Compound; Symmetry; Method; Result
YLaAsS; #160; r²SCAN+rVV10; "mean La Bader volume 22.4 Å3; mean Y Bader volume 15.7 Å3; mean As Bader volume 32.8 Å3; mean S Bader volume 28.9 Å3"
VSc2MgO6; #1; r²SCAN+U; "mean Mg Bader volume 4.7 Å3; mean Sc Bader volume 8.5 Å3; mean V Bader volume 6.9 Å3; mean O Bader volume 13.2 Å3"
Nb3Hf2MgN6; #12; r2SCAN; "mean Mg Bader volume 4.4 Å3; mean Hf Bader volume 10.2 Å3; mean Nb Bader volume 11.6 Å3; mean N Bader volume 11.9 Å3"
InV2Nb; #123; r2SCAN; "mean Nb Bader volume 18.2 Å3; mean V Bader volume 14.0 Å3; mean In Bader volume 22.6 Å3"